First-principles data

Q: What does PBEsol on HSE06 geometries give for La_Hf-La_Hf in monoclinic hafnium oxide [P2₁/c] (charge -1, spin 1/2, about C1 symmetry, nucleus: La with 7 O at 2.24 to 2.44 Å, part of the defect, 4.36 Å from the atom with the most spin) (remark: this charge is never the stable one)?
A: The site spin magnetisation (Voronoi-cell integration) is 0.003 electrons.